According to r2SCAN+D4, tetragonal BiOI (space group P4/nmm) has a lowest zone-centre optical mode frequency of 42 cm-1, a highest optical phonon frequency for q → 0 including the nonanalytic term of 496 cm-1 and a mean wavenumber of the polar vibrational modes of 46 cm-1.
According to r2SCAN+rVV10, PbBrCl3 (space group P-1) has a lowest zone-centre optical mode frequency of 20 cm-1 and a highest optical phonon frequency for q → 0 including the nonanalytic term of 318 cm-1.
According to r2SCAN+rVV10, cubic Li₃AlF₆ (lithium aluminum fluoride) (space group No. 225) has a lowest zone-centre optical mode frequency of -213 cm-1 and a highest optical phonon frequency for q → 0 including the nonanalytic term of 765 cm-1.
According to DFT-r2SCAN, rhombohedral NaTaN₂ (sodium tantalum nitride) (space group No. 166) has a lowest zone-centre optical mode frequency of -67 cm-1 and a frequency of the highest optical mode at q = 0 neglecting LO–TO splitting of 676 cm-1.
According to DFT-r2SCAN, Ra4AuHg2Tl (space group R-3m) has a lowest zone-centre optical mode frequency of 33 cm-1 and a frequency of the highest optical mode at q = 0 neglecting LO–TO splitting of 69 cm-1.
At the r2SCAN+rVV10 level, MgAl2Se4 (space group R-3m) shows a lowest zone-centre optical mode frequency of 42 cm-1, a highest optical phonon frequency for q → 0 including the nonanalytic term of 481 cm-1 and a minimum principal static dielectric constant εs,min of 6.42.
According to r2SCAN+rVV10, YVO4 (space group I41/amd) has a lowest zone-centre optical mode frequency of 82 cm-1, a highest optical phonon frequency for q → 0 including the nonanalytic term of 974 cm-1 and a mean wavenumber of the polar vibrational modes of 253 cm-1.
According to r2SCAN+rVV10, orthorhombic Ba₂TiS₄ (barium titanium sulfide) (space group No. 62) has a lowest zone-centre optical mode frequency of 33 cm-1 and a highest optical phonon frequency for q → 0 including the nonanalytic term of 505 cm-1.
At the r2SCAN+rVV10 level, trigonal Ba₂CaSb₂ (barium calcium antimonide) (space group No. 164) shows a lowest zone-centre optical mode frequency of 58 cm-1, a highest optical phonon frequency for q → 0 including the nonanalytic term of 157 cm-1 and a mean wavenumber of the polar vibrational modes of 103 cm-1.
At the r2SCAN+rVV10 level, phenacite (Be₂SiO₄) shows a lowest zone-centre optical mode frequency of 160 cm-1 and a highest optical phonon frequency for q → 0 including the nonanalytic term of 1127 cm-1.
At the r2SCAN+rVV10 level, hexagonal ArHfCl₃ (space group No. 194) shows a lowest zone-centre optical mode frequency of 36 cm-1 and a frequency of the highest optical mode at q = 0 neglecting LO–TO splitting of 315 cm-1.
According to DFT-r2SCAN, orthorhombic K₂Na₃TlO₄ (potassium sodium thallium oxide) (space group No. 58) has a lowest zone-centre optical mode frequency of 18 cm-1 and a frequency of the highest optical mode at q = 0 neglecting LO–TO splitting of 545 cm-1.
At the r2SCAN+rVV10 level, KAlTe2 (space group I4/mcm) shows a lowest zone-centre optical mode frequency of 62 cm-1 and a highest optical phonon frequency for q → 0 including the nonanalytic term of 345 cm-1.
According to r2SCAN+rVV10, triclinic MgIn₂Se₄ (magnesium indium selenide) (space group No. 2) has a lowest zone-centre optical mode frequency of 29 cm-1 and a highest optical phonon frequency for q → 0 including the nonanalytic term of 324 cm-1.
According to r2SCAN+rVV10, tetragonal Tl₂Pb₅F₁₂ (thallium lead fluoride) (space group No. 139) has a lowest zone-centre optical mode frequency of 26 cm-1, a highest optical phonon frequency for q → 0 including the nonanalytic term of 335 cm-1 and a minimum principal static dielectric constant εs,min of 18.18.
According to DFT-r2SCAN, tetragonal Ba-In-Al compound BaIn₂Al₂ (space group No. 139) has a lowest zone-centre optical mode frequency of -32 cm-1 and a frequency of the highest optical mode at q = 0 neglecting LO–TO splitting of 241 cm-1.
According to r2SCAN+rVV10, trigonal AlTaO₄ (aluminum tantalum oxide) (space group No. 152) has a lowest zone-centre optical mode frequency of 21 cm-1 and a highest optical phonon frequency for q → 0 including the nonanalytic term of 1029 cm-1.
At the r2SCAN+rVV10 level, monoclinic ordered Sr₀.₅Ca₀.₅I₀.₅Cl₁.₅ (space group No. 4) shows a lowest zone-centre optical mode frequency of 33 cm-1, a highest optical phonon frequency for q → 0 including the nonanalytic term of 281 cm-1 and a mean wavenumber of the polar vibrational modes of 57 cm-1.
According to r2SCAN+rVV10, orthorhombic RbSnBr₃ (rubidium tin bromide) (space group No. 74) has a lowest zone-centre optical mode frequency of -14 cm-1 and a highest optical phonon frequency for q → 0 including the nonanalytic term of 165 cm-1.
At the r2SCAN+D4 level, trigonal Sc₃SbO₆ (space group No. 147) shows a lowest zone-centre optical mode frequency of 75 cm-1, a highest optical phonon frequency for q → 0 including the nonanalytic term of 763 cm-1 and a minimum principal static dielectric constant εs,min of 8.94.
At the r2SCAN+rVV10 level, orthorhombic PbYCuS₃ (lead yttrium copper sulfide) (space group No. 63) shows a lowest zone-centre optical mode frequency of 16 cm-1 and a highest optical phonon frequency for q → 0 including the nonanalytic term of 318 cm-1.
At the r2SCAN+rVV10 level, CuAlGe2As4 (space group I-4) shows a lowest zone-centre optical mode frequency of 80 cm-1 and a highest optical phonon frequency for q → 0 including the nonanalytic term of 372 cm-1.
According to r2SCAN+rVV10, orthorhombic TlF (thallium fluoride) (space group No. 63) has a lowest zone-centre optical mode frequency of 29 cm-1, a highest optical phonon frequency for q → 0 including the nonanalytic term of 337 cm-1 and a mean wavenumber of the polar vibrational modes of 94 cm-1.
At the r2SCAN+rVV10 level, Rb2PtTe2 (space group Immm) shows a lowest zone-centre optical mode frequency of 42 cm-1 and a highest optical phonon frequency for q → 0 including the nonanalytic term of 185 cm-1.